SiO2 on Si(001) under 1.5% biaxial tension, Si atom (bonded to 3 Si at 2.31 to 2.40 Å; 0.0 Å from the defect's centre; 0.7 Å into the Si from the interface) at a Si dangling bond (backed by three Si, a centre of the Pb family) (charge -1; 0.7 Å into the Si from the interface) in a stack by r²SCAN ΔSCF on HSE06 geometries (remark: atoms' shifts narrowly missed their lab check; one small model of the interface; the frozen core made Si's shifts 12% too large in test molecules) → ΔBE (Si 2p, same atom, with defect minus without) -1.56 eV
amorphous In-Ga-O with In:Ga = 1:1, O atom (neighbours Ga at 1.83 Å (which has 4 O), In at 2.14 Å (4 O), In at 2.17 Å (6 O); 2.18 Å from the defect) at an O vacancy (charge +2; the missing O was bonded to 1 In and 2 Ga; nearest metals Ga at 2.3 Å, Ga at 2.3 Å, Ga at 2.6 Å, Ga at 2.8 Å and In at 3.1 Å) by LAK ΔSCF on r²SCAN geometries (remark: not checked against measurements; a learned potential made the glass; without the cell's charged background, about 0.2 eV higher per unit of positive charge) → O 1s core-level shift (CLS) from the mean O binding energy in the pristine film 0.49 eV
NiAl (Pm-3m, no. 221), titanium diffusing by the vacancy mechanism, substitutional on the Al site, paired with an Al vacancy, chemical potentials limited by the elemental phases or spontaneous vacancy formation, competing compounds neglected by optB86b-vdW on r²SCAN geometries (remark: the same calculation in r2SCAN missed its lab check; an upper bound; diffusion in real samples may be far faster) → Q with thermal equilibrium vacancies (Ni-rich limit) 2.50 eV, Q with thermal equilibrium vacancies (Al-rich limit) 3.57 eV
bare GaAs(001)-c(4×4) (β structure), reaction Zn(CH3)2(g) → ZnCH3* + CH3* (dissociative adsorption) at the two atoms of one dimer (bare As and bare As), central member of a block of dimers, supercell area 1.28 nm² by RPBE//r²SCAN+rVV10 (remark: r2SCAN+rVV10 missed its lab check on barriers; other bonds change too) → forward reaction barrier from the adsorbed state 1.13 eV, E_TS relative to separated reactants 1.47 eV, E_a,rev 1.55 eV, max(E_j − E_i) over all states i and later states j of the reaction path 1.47 eV
amorphous InGaZnO_x (In/Ga/Zn molar ratio 2/1/1), O atom (bonded to 1 In and 2 Ga; 3.70 Å from the defect) at interstitial H (charge +1; as a hydroxyl; nearest metals Zn at 2.3 Å, Zn at 2.3 Å, In at 2.6 Å, Ga at 2.8 Å and In at 3.0 Å) by r2SCAN (remark: not checked against measurements; a learned potential made the glass; without the cell's charged background, about 0.2 eV higher per unit of positive charge; with the core hole its sign may differ) → initial-state oxygen 1s core-electron binding energy minus its mean value in the film without defects 0.13 eV, initial-state O 1s core-level binding energy shift relative to the same atom in the defect-free structure -0.02 eV
amorphous SiO2 surface with a coverage of 4.1 OH/nm², etch step (*O)SiF3 + H2S(g) → *OH + SiF3(SH)(g) (H2S breaking the last Si-O back bond; once the site has reacted with 2 HF), Si center with bond distances of 1.56, 1.57 and 1.57 Å to F and 1.60 Å to O before reaction, 1.60 Å bond cleaved, 1.45 nm² simulation cell by HSE06-D3(BJ)//r²SCAN+rVV10 with a ωB97M-V cluster correction (remark: r2SCAN+rVV10 missed its lab check on barriers; one patch of a glass that a learned potential made; one site of one small amorphous model; the surface is metastable, as it has a lower form) → ΔE‡ relative to the adsorbed reactants 1.70 eV, TS energy relative to isolated reactants 1.27 eV, backward barrier from the surface-bound products 0.86 eV
amorphous InGaZnO_x (In/Ga/Zn molar ratio 1/3/6), Ga atom (bonded to 4 O; 2.91 Å from the defect) at interstitial H (charge -1; as a hydroxyl; nearest metals Zn at 2.4 Å, Ga at 2.4 Å, Zn at 2.6 Å, Ga at 2.9 Å and Zn at 3.2 Å) by HSE06 on r²SCAN geometries (remark: such values missed their lab check; a learned potential made the glass; it may ionize in a larger cell; metals trap two of the electrons, and in HSE06 such forms are almost never as stable as charge +1) → gallium-71 quadrupolar coupling C_Q 11.4 MHz
the gas-phase reaction Al(OiPr)3 + H2O → Al(OH)(OiPr)2 + iPrOH by r²SCAN-D4//PBE0-D3(BJ) (remark: not checked against measurements) → reaction enthalpy at 298 K 1.2 kJ/mol
clean bixbyite-type In2O3(111), etch step CH3Cl(g) → CH3 (on 1 O) + Cl (on 2 In) (CH3Cl breaking its C-Cl bond), periodic slab with a lateral area of 1.78 nm² by r²SCAN+rVV10 (remark: not checked against measurements) → adsorption energy of the pre-reaction complex (negative if exothermic) -0.83 eV, ΔE (separated reactants → product) -1.98 eV
amorphous InGaZnO_x (In/Ga/Zn molar ratio 1/1/4), O atom (neighbours Ga at 1.81 Å (which has 3 O), Zn at 2.02 Å (5 O), In at 2.14 Å (5 O); 2.98 Å from the defect) at an O vacancy (charge +1; the missing O was bonded to 2 Ga and 1 Zn; nearest metals Ga at 1.6 Å, Zn at 1.8 Å, Ga at 2.0 Å, Ga at 3.3 Å and Ga at 3.4 Å) by HSE06 on r²SCAN geometries (remark: a learned potential made the glass; it may ionize in a larger cell; this form is never the stable one in HSE06) → integrated s spin density within the atom's PAW sphere 0.004 electrons, p component of the local spin magnetization in the PAW sphere 0.062 electrons
reaction Ti(N(CH3)2)2Cl* + AlH(CH3)2Cl* → TiH(N(CH3)2)2Cl* + Al(CH3)2Cl* on Al-terminated Al3Ti(110) by harmonic transition-state theory on RPBE//rev-vdW-DF2 (remark: an adsorbate has partly split; only an estimate, as no saddle converged) → log10 of the reverse rate coefficient in s⁻¹ per surface site at 300 °C, for unit coverages of the reacting species 6.0
Ta2C (P-3m1, no. 164), ruthenium diffusing by the vacancy mechanism, replacing tantalum, with a tantalum-site vacancy as its partner by r2SCAN (remark: not checked against measurements; a structure wasn't relaxed in its final electronic state) → E_b(solute–vacancy), with E_b > 0 for attraction 0.50 eV
gas-phase dissociative electron attachment e⁻ + NHtBu → tBu + NH⁻, parent molecule: tert-butylaminyl radical by B2GP-PLYP-D3(BJ)//ωB97X-D3(BJ) (remark: not checked against measurements) → thermochemical threshold E_th(0 K) 2.95 eV
reaction C2H2* → 2 CH* on Ir(111) precovered with 7.8 CH per nm², simulation cell of 1.03 nm² in the surface plane by RPBE//rev-vdW-DF2 (remark: the barrier may be too high, as the path starts above the reactants' lowest state; any barrier to entering the layer is left out) → transition-state energy relative to the gas-phase reactant -0.16 eV
MoCl_ads + H_ads -> Mo_ads + HCl_ads on Mo3Si(110) (Si-terminated) by optB88-vdW//rev-vdW-DF2 (remark: this method puts whole depositions too far uphill) → ΔE of reaction with adsorbates at infinite separation 1.77 eV
gas-phase reaction Ga(NMe2)2 → Ga(NMe2) + NMe2 by ωB97M-V//PBE0-D3(BJ) (remark: not checked against measurements) → bond-breaking enthalpy at 298 K 96.3 kJ/mol, reaction Gibbs energy, Δ_rG, at T = 298 K and p = 1 bar 46 kJ/mol, reaction Gibbs energy, Δ_rG, at T = 500 K and p = 1 bar 11 kJ/mol, reaction Gibbs energy, Δ_rG, at T = 700 K and p = 1 bar -23 kJ/mol